When Hf1 Nb4 Sb4 in I4/m is calculated with r2SCAN, the R(450 nm) is 46 %, the R(550 nm) is 47 %, the R(633 nm) is 51 % and the R(650 nm) is 51 %.
When Sc4Pd2AgZn in R-3m is calculated with r2SCAN, the R(450 nm) is 27 %, the R(550 nm) is 32 %, the R(633 nm) is 48 % and the R(650 nm) is 52 %.
We ran r2SCAN on Hf1 P2 S2 Zr1 in Imm2 and found that its R(450 nm) is 43 %, its R(550 nm) is 37 %, its R(633 nm) is 33 % and its R(650 nm) is 32 %.
We ran r2SCAN on C1 La2 Sn1 Sr1 in P4/mmm and found that its R(450 nm) is 47 %, its R(550 nm) is 41 %, its R(633 nm) is 40 % and its R(650 nm) is 40 %.